First-principles data

Task: estimate the DFT-PBEsol result for the Zn5SSe3Te(010) surface (space group Imm2) (6.0 Å slab).
Answer: ionization energy 5.25 eV

Task: estimate the DFT-PBE result for the (11-20) surface of Ga2O3 (space group R-3) (5.1 Å film).
Answer: ionization energy 7.16 eV

Task: estimate the MEAM (force field) result for the Co3Pd(100) surface (space group Imm2) (7.7 Å slab).
Answer: surface energy 2.17 J/m²

Task: estimate the DFT (r2SCAN) result for the SnSi2(010) surface (space group Imm2) (12.3 Å thick hydrogen-passivated film).
Answer: electron affinity 3.80 eV